Calculated properties

* pristine Cu(111), surface Cu atom (bonded to 9 Cu, and to C of the adsorbate; 0.1 Å above the adsorbate-free surface's top heavy atom; one of 3 alike) beside the adsorbed product of the step Me* → CH2* + H* (earlier: Me is adsorbed alone), adsorbed at an areal density of 1.14/nm²: PBEsol ΔSCF on r²SCAN+rVV10 geometries (remark: the product may have lower forms) Cu 2p3/2 binding energy (referenced to the Fermi level, calibrated to one measured line) 932.74 eV, Cu 2p3/2 binding energy shift relative to the substrate peak -0.07 eV
* MgZnO2 (Pmc21) with 6.25% of the Mg sites occupied by In (1.3×10²¹ cm⁻³), ordered alloy, neutral dopants in a periodic supercell, undoped r2SCAN lattice parameters, without SOC: TASK on r²SCAN geometries (remark: not checked against measurements) EF − EC (undoped host with the same number of electrons in jellium) 1.032 eV
* a single Ti adatom on bare α-Al2O3(0001): r²SCAN+rVV10 nearest-neighbour distance to O at the preferred adsorption site 2.09 angstrom, elevation above the unadsorbed surface's outermost atom at the energetically lowest site 1.34 angstrom, atoms-in-molecules (AIM) charge at the lowest-energy site 1.14 e, size of the adatom's Hirshfeld spin moment at its lowest-energy binding site 1.77 μB
* single In adatom at an A step (with a square microfacet) of Ir(111): transition-state theory on PBEsol with r²SCAN+rVV10's prefactor (remark: the same calculation in r2SCAN+rVV10 missed its lab check on barriers; only a scale, as the barrier is under 3 kT) terrace hopping rate per path at 25 °C 8.4e+10 s⁻¹, terrace hopping rate per path at 100 °C 1.4e+11 s⁻¹, terrace hopping rate per path at 250 °C 2.5e+11 s⁻¹, terrace hopping rate per path at 400 °C 3.4e+11 s⁻¹
* wurtzite aluminium nitride [P63mc, no. 186], vacancy-Be pair (VAl–BeAl), charge -1, spin 3/2, about Cs symmetry, nucleus: Al with 4 N at 1.85 to 1.90 Å, 3.79 Å from the atom with the most spin, mean of 2 alike: HSE06 (remark: a state with opposed spins is lower; the ground state is unsure; the isotropic part lacks core polarization) isotropic component of the aluminum-27 hyperfine interaction -7.34 MHz, b(²⁷Al) = (A∥ − A_iso)/2 0.45 MHz
* isolated-molecule (gas-phase) reaction Nb(N(CH3)2)5 + CH3OH → Nb(N(CH3)2)4(CH3O) + HN(CH3)2: ωB97X-D3(BJ) molar reaction entropy ΔrS at T = 298 K and p = 1 bar 32.4 J/(mol K), zero-point energy difference (products minus reactants) 1.3 kJ/mol
* monoclinic zirconium oxide [P21/c, no. 14], Y-Cl pair (YZr–ClO), charge +1, spin 1/2, on the O site with 3 Zr at a mean 2.09 Å, about C1 symmetry, nucleus: Zr with 6 O at 2.02 to 2.30 Å and 1 Cl at 2.47 Å, 2.3 Å from the atom with the most spin: r²SCAN on HSE06 geometries (remark: this charge is never the stable one) ⁹¹Zr nuclear quadrupole coupling constant (NQCC) 50.8 MHz, ∫(ρ↑ − ρ↓) dV over the atom's Voronoi cell -0.008 electrons
* ordered Ga0.5Al0.5Sb [P-4m2, no. 115], substitutional Ge impurity at the Sb site (GeSb), ordered alloy, under the most favorable growth conditions for the defect, Δμ_Ge = 0 eV and Δμ_Sb = -0.41 eV relative to the elemental phases: r²SCAN+rVV10 with HSE06 band edges (remark: not checked against measurements) defect formation energy of the -1 charge state for EF at the valence band edge 0.70 eV, formation energy (EF = Eg/2) 0.15 eV
* intermediate minimum on the potential energy surface for the gas-phase ligand exchange HfH2Cl2 + AlH3 → HfH3Cl + AlH2Cl, singlet state, old and new bonds both present: PBE0-D3(BJ)//ωB97X-D3(BJ) (remark: not checked against measurements) enthalpy change from the free reactants at 298 K -98.0 kJ/mol
* amorphous In-Ga mixed oxide with a molar In-to-Ga ratio of 3:1, O atom (bonded to 3 In at 2.11 to 2.14 Å), pristine, quenched model 5: r2SCAN (remark: such values missed their lab check; a learned potential made the glass) C_Q(¹⁷O) 4.23 MHz, ηQ 0.24
* titanium(IV) oxide [I41/amd, no. 141], anatase structure, uniaxial tension along [001], all other stress components relaxed: PBEsol true axial stress σt under 15% tensile strain 14.2 GPa
* the reaction ScCp2Cl* → ScCpCl* + (Cp)* on Al/Sc-terminated Al3Sc(111) precovered with 3.4 CH3CH(CH2)CH3 per nm², 2.03 nm² cell: harmonic transition-state theory on optB88-vdW//rev-vdW-DF2 (remark: the same calculation in rev-vdW-DF2 missed its lab check on clean surfaces' barriers; DFT didn't follow the whole path; may be too fast, as any rise to the separated fragments isn't counted) decadic logarithm of the forward rate coefficient in s⁻¹ at 200 °C -16.7, decadic logarithm of the forward rate coefficient in s⁻¹ at 300 °C -11.8, decadic logarithm of the forward rate coefficient in s⁻¹ at 400 °C -8.4, log10 of the reactive sticking probability at 300 °C, assuming no blocking by the layer -22.9